| Compound | Case | Method | Remark | Result |
|---|---|---|---|---|
| the aqueous cleavage of the Y-O bond of YCl2(H2O)-OY(OH)2(H2O) (a cluster model of Y2O3) by HCl | 3 further explicit waters, etchant at 1 mol/L, its parts already together, a path on which the metal first binds the new group | PBE0-D3(BJ)/SMD//B3LYP-D4 | this method missed its lab check; the change with temperature is unreliable; the metal has fewer neighbors than in many solids, so may react far more easily than its film; the metal may hold too few waters; ωB97M-V's barriers on metals are below measured ones; forms with a further bridge, which can be much lower, were left out | log10 of the per-bond transition state theory rate in s⁻¹ at 80 °C with 1 M preformed etchant complex 4.7 |
| aqueous-phase Si–H scission by OH⁻ in the Si(SiH3)2(OH)-H cluster model of Si | explicit solvation by 3 further H2O, 1 mol dm⁻³ etchant, by an associative mechanism | LC-ωPBE-D3(BJ)/SMD//B3LYP-D4 | this method missed its lab check; the change with temperature is unreliable | base-10 logarithm of the per-bond Eyring rate in s⁻¹ at 80 °C and an etchant concentration of 1 mol L⁻¹ 4.2 |
| Si-N hydrolysis in Si(OH)3-NH2 (SiN cluster model, aqueous, F⁻-assisted) | explicit solvation by 3 further H2O, 1 mol dm⁻³ etchant, by an associative mechanism | r2SCAN-D4/SMD//B3LYP-D4 | this method missed its lab check; the change with temperature is unreliable; a lower path may exist; ωB97M-V's Si-N barriers are far below those from measured etch rates | base-10 logarithm of the per-bond Eyring rate in s⁻¹ at 80 °C and an etchant concentration of 1 mol L⁻¹ 4.1 |
| H3PO4-induced Si–O bond breaking in Si(OH)3-OAs(OH)2, a model compound for arsenic-doped oxide (AsSG), in water | explicit solvation by 3 further H2O, 1 mol dm⁻³ etchant, by an associative mechanism | ωB97M-V/C-PCM//B3LYP-D4 | this method missed its lab check; the change with temperature is unreliable | base-10 logarithm of the per-bond Eyring rate in s⁻¹ at 80 °C and an etchant concentration of 1 mol L⁻¹ 1.5; base-10 logarithm of the per-bond Eyring rate in s⁻¹ at 160 °C and an etchant concentration of 1 mol L⁻¹ 1.3 |